Simulation summary

Task: estimate the r2SCAN ΔSCF on r2SCAN+rVV10 geometries result for a Cl atom (bonded to Al; one of 2 alike) of intact adsorbed AlCl3 on Ru(0001)-(2×2) with 0.25 ML of O in hcp sites (areal coverage of 0.99 per square nanometer) (remark: not checked against measurements).
Answer: ΔBE(Cl 2p3/2) vs. Cl bonded to Al in AlCl3(g) (adsorbate-free surface work function Φ added) -2.53 eV, Cl 2p3/2 initial-state shift vs. Al-bound Cl in AlCl3(g), adsorbate-free surface work function added -0.95 eV and final-state contribution to the Cl 2p3/2 core-level shift relative to Cl bonded to Al in gas-phase AlCl3, with the work function of the adsorbate-free surface added -1.58 eV